Simulation summary

Compound  Symmetry  Functional  Result
Mn2O5Sr2  Ima2, orthorhombic  r2SCAN+U  electrons per atom (filled shells, Mn 3d) 5.0; band centre from the valence band top (filled shells, Mn 3d) -3.72 eV; electrons per atom (filled shells, O 2p) 5.2; band centre from the valence band top (filled shells, O 2p) -2.95 eV
C13H8N4S4  C2/c, monoclinic  r2SCAN+rVV10  electron mass (at 9° from [10−1]) 1.4 m_e; electron mass (at 6° from [101]) 3.4 m_e; electron mass (along b) 4.6 m_e
LiRhSe2  P-3m1, trigonal  r2SCAN shifted to the HSE06 gap  refractive index at 589 nm (across c) 4.73; refractive index at 589 nm (along c) 3.18
CsKRhF6  P312  DFT-r2SCAN  site moments (Rh) 0.59 μB; site moments (F) 0.04 μB
Hg2In2Sr  I4/mmm, tetragonal  DFT-r2SCAN  colour CIELAB (L*) 82; colour CIELAB (a*) -2; colour CIELAB (b*) 2; colour CIELAB (C*) 2
Pd4BiP  P21/m  DFT-r2SCAN  volume 17 Å³ per atom
Ag7F12Rh  R-3, rhombohedral  DFT-r2SCAN  states at the Fermi level per eV per atom of its element (Ag 4d) 0.49; states at the Fermi level per eV per atom of its element (Rh 4d) 1.91; states at the Fermi level per eV per atom of its element (F 2p) 0.21
Ge3PPd4Sr2  P-4m2, tetragonal  DFT-r2SCAN  mean Bader basin volume (Sr) 18.0 Å³; mean Bader basin volume (Pd) 20.8 Å³; mean Bader basin volume (Ge) 18.8 Å³; mean Bader basin volume (P) 19.5 Å³
N2Zr5  C2/c, monoclinic  DFT-r2SCAN  plasma frequency 2.17 eV; rms Fermi velocity 2.33 ×10⁵ m/s; resistivity times mean free path 26.3 ×10⁻¹⁶ Ω m²; lowest plasma frequency 2.01 eV; highest plasma frequency 2.39 eV; resistivity times mean free path along best axis 20.9 ×10⁻¹⁶ Ω m²
AlBiCl4Se  I-4, tetragonal  r2SCAN+rVV10  shear modulus 8.0 GPa; Young's modulus 20.9 GPa; Poisson ratio 0.31; density 3.82 g/cm³; hydrostatic bulk modulus 17.9 GPa; universal anisotropy index 0.50
Cu2GaS3  Cc, monoclinic  DFT-r2SCAN  electrons per atom (filled shells, Cu 3d) 9.6; band centre from the Fermi level (filled shells, Cu 3d) -2.24 eV; electrons per atom (filled shells, Ga 4s) 1.0; band centre from the Fermi level (filled shells, Ga 4s) -8.30 eV; electrons per atom (filled shells, Ga 4p) 1.7; electrons per atom (filled shells, S 3p) 4.8
Sr2Pd2Pt  Immm  DFT-r2SCAN  interband ε2 (0.5 eV) 50; interband ε2 (0.75 eV) 26; interband ε2 (1 eV) 21; interband ε2 (1.25 eV) 19; interband ε2 (1.5 eV) 16; interband ε2 (2 eV) 11
(NH4)2V(NH3)Cl5  Pnma  r2SCAN+U+rVV10 shifted to the HSE06 gap  onset of direct absorption at 1 per μm 4.01 eV; theoretical onset above band gap 1.03 eV; onset of direct absorption at 10 per μm 5.56 eV; direct absorption at 589 nm 0.00 per μm; efficiency of an ideal solar cell 0.5 μm thick by direct absorption 0.0 %
CInNbTa  P-3m1, trigonal  DFT-r2SCAN  absorption of a small sphere in water (400 to 700 nm) 11 μm²/μm³; absorption of a small sphere in water (700 to 1350 nm) 6.1 μm²/μm³
Mg2FeIrGe2  Ibam  DFT-r2SCAN  electrons per atom (filled shells, Ge 4p) 3.6; band centre from the Fermi level (filled shells, Ge 4p) -3.66 eV
La2NiGeN  P21/m  DFT-r2SCAN  permittivity at 633 nm (ε1) 6.2; permittivity at 633 nm (ε2) 11
WOCl3  P42/mnm  r2SCAN+U+rVV10  density 4.59 g/cm³
Co3F12NiTl2  C2/m, monoclinic  r2SCAN+U  hole mass (at 3° from c) 13 m_e
Na2NpPuCl8  P2/m  r2SCAN+rVV10  electron mass (along b) 47 m_e
AgFe(SeO3)2  Pna21  r2SCAN+U  shear modulus 23.9 GPa; Young's modulus 62.7 GPa; Poisson ratio 0.31; density 4.91 g/cm³; hydrostatic bulk modulus 52.9 GPa; universal anisotropy index 1.2
Ca3InPt8  R3m, rhombohedral  DFT-r2SCAN  states at the Fermi level 0.45 per eV per atom
Au3Mg2Y3Zn  Amm2, orthorhombic  DFT-r2SCAN  plasma frequency 3.88 eV; rms Fermi velocity 4.34 ×10⁵ m/s; resistivity times mean free path 15.9 ×10⁻¹⁶ Ω m²; lowest plasma frequency 3.14 eV; highest plasma frequency 4.87 eV; resistivity times mean free path along best axis 9.25 ×10⁻¹⁶ Ω m²
N2NbTi  P4/mmm, tetragonal  DFT-r2SCAN  elastic constant (C11) 525 GPa; elastic constant (C12) 267 GPa; elastic constant (C13) 138 GPa; elastic constant (C33) 669 GPa; elastic constant (C44) 131 GPa; elastic constant (C66) 257 GPa
RuTa15  Pm-3m, cubic  DFT-r2SCAN  unscreened plasma energy of free electrons 6.81 eV; lowest plasmon 22.17 eV; plasmonic quality −ε1/ε2 at 633 nm 0.15; sunlight absorbed by an opaque piece 34 %; daylight through a 10 nm film 28 %; mean interband ε2 from 800 to 2500 nm 23